DFT results

| Compound | Space group | Functional | Result |
|---|---|---|---|
| Ru3ZrB | #221 | r²SCAN | formation energy per atom -0.5 eV per atom |
| CrBaSbO6 | #149 | r2SCAN+U | oxygen electric field gradient (Vzz) 5.66 ×10²¹ V/m²; O quadrupolar asymmetry parameter ηQ 0.61; magnitude of CQ(O) 3.50 MHz; highest nuclear quadrupole resonance frequency of oxygen 0.988 MHz |
| VFeRh4Zn2 | P4/mmm | r²SCAN | N_3d(EF) of V in states/(eV·V atom) 0.70; N_3d(EF) of Fe in states/(eV·Fe atom) 0.055; N_4d(EF) of Rh in states/(eV·Rh atom) 0.18; N_3d(EF) of Zn in states/(eV·Zn atom) 0.005 |
| LaPdCu | C2/m | r²SCAN | N_5d(EF) of La in states/(eV·La atom) 1.04; N_4f(EF) of La in states/(eV·La atom) 0.087; N_4d(EF) of Pd in states/(eV·Pd atom) 0.14; N_3d(EF) of Cu in states/(eV·Cu atom) 0.075 |
| MgSnAs2O8 | #12 | r²SCAN | b-axis electron effective mass 0.32 m₀; electron effective mass in a direction tilted 9 degrees from the a axis 0.43 m₀; electron effective mass at 9° from c* 0.48 m₀ |
| MgSrSb2 | #129 | r2SCAN+rVV10 | N_4d(EF) of Sr in states/(eV·Sr atom) 0.25; N_5s(EF) of Sb in states/(eV·Sb atom) 0.014; N_5p(EF) of Sb in states/(eV·Sb atom) 0.21 |
| Y6Sb2As3Te | #12 | r2SCAN+rVV10 | mean net atomic charge of Y from Bader analysis 1.77 e; mean net atomic charge of Sb from Bader analysis -1.75 e; mean net atomic charge of As from Bader analysis -1.90 e; mean net atomic charge of Te from Bader analysis -1.41 e |
| AgZn2 | Cm | r²SCAN | mean net atomic charge of Ag from Bader analysis -0.26 e; mean net atomic charge of Zn from Bader analysis 0.13 e |